Q: What does PBEsol+DMFT give for trigonal intermetallic Ru2CuAl9 in P-3m1?
A: The largest lasting moment of a d shell in the paramagnet is 0.013 μB, the largest instantaneous moment of a d shell is 1.382 μB and the mass enhancement of the quasiparticles is 1.037.

Task: estimate the GGA-PBEsol result for trigonal ordered In0.5Al0.5N in P3m1.
Answer: lowest optical phonon at the zone centre (negative if imaginary) 142.6 cm⁻¹, mean lattice thermal conductivity at 300 K 88.92 W/(m K), lattice thermal conductivity across the c axis at 300 K 96.13 W/(m K) and mean lattice thermal conductivity at 300 K with a single isotope of each element 89.87 W/(m K)

Task: estimate the SOGGA result for In2AgSn2 in P-3m1.
Answer: formation energy 0.06 eV/atom

Task: estimate the r²SCAN result for Pd2InF8 in C2/m (+0.5% uniaxial strain along [010]) (remark: without LO-TO splitting).
Answer: highest zone-center phonon frequency 597 cm-1